| Formula | System | Theory | Remark | Result |
|---|---|---|---|---|
| hydroxylated monoclinic HfO2(-111), with 2.3 terminal OH, 2.3 bridging OH and 2.3 H2O per nm² | Mo atom (bonded to 2 O and 2 Cl, and to 2 O of the surface) of intact adsorbed MoO2Cl2, coverage 0.76 per nm² | HSE06 ΔSCF on r2SCAN+rVV10 geometries | not checked against measurements; a bond of the surface opens; less sure, as electrons probably drifted into a level that the hole pulls down; less sure for a transition metal in a compound | core-level Mo 3d5/2 binding-energy shift (relative to Mo bonded to 2 O and 2 Cl in gaseous MoO2Cl2) -1.89 eV |
| bare Mo(110) surface | surface Mo atom (bonded to 10 Mo, and to 2 C of the adsorbate; 0.2 Å above the adsorbate-free surface's top heavy atom; one of 2 alike) beside intact adsorbed MgCp2, coverage 0.89 per nm² | r2SCAN ΔSCF on r2SCAN+rVV10 geometries | its lab check passed, but had no case like this; partly dissociated, with a bond stretched by over 18% | core-level Mo 3d5/2 binding-energy shift (relative to the substrate's own line) 0.01 eV; initial-state part of the Mo 3d5/2 shift (relative to the substrate's own line) 0.18 eV; final-state (screening) part of the Mo 3d5/2 shift (relative to the substrate's own line) -0.17 eV |